First-principles data

1. Sr2Ca4TeSeS4 (No. 5): GGA-PBEsol (remark: doubtful) mean electron mass 0.40 m_e
2. InBAl6N8 (No. 156): GGA-PBEsol mean electron mass 0.47 m_e
3. ScPb2TaO6 (No. 38): DFT-LDA (remark: doubtful) mean electron mass 1.18 m_e
4. Mg3CdTe2S2 (Cmm2): WC mean electron mass 0.19 m_e
5. Li6OTe2 (No. 225): r²SCAN mean electron mass 0.39 m_e
6. Li2BaSrSb2 (P-3m1): r²SCAN mean electron mass 0.40 m_e
7. KLi2SbS4 (I-42m): mBEEF mean electron mass 0.88 m_e
8. MgLaNS (R3m): MGGAC mean electron mass 0.71 m_e
9. In4AlP4Sb (Imm2): DFT-LDA (remark: doubtful: the gap is so narrow that the bands may be inverted) mean electron mass 0.05 m_e
10. Zr4Fe2Pt2Bi3Sb (No. 5): r2SCAN-L (remark: doubtful) mean electron mass 2.20 m_e
11. RaPbTeO6 (No. 149): DFT-LDA mean electron mass 0.38 m_e
12. Mg2Cd3Se3Te2 (No. 160): mTASK mean electron mass 0.20 m_e